First-principles data

Task: estimate the r2SCAN result for the (100) ZnHgBeS3 surface in Imm2, no. 44 (thickness t = 5.6 Å).
Answer: IP 5.8 eV

Q: What does r2SCAN+D3(BJ) give for the (010) Ca4SrS5 surface in C2/m, no. 12 (thickness t = 8.1 Å)?
A: The specific surface energy is 1.1 J/m².

Task: estimate the HSE06 result for the (110) Bi4Rh surface in P4/nbm, no. 125 (thickness t = 13.3 Å) (remark: doubtful).
Answer: density of states within about 0.2 eV of the Fermi energy 0.394 states/eV per atom

Q: What does mBEEF give for the (101) Ag3Pt2 surface in I4/mmm, no. 139 (thickness t = 11.0 Å)?
A: The work function Φ is 4.8 eV.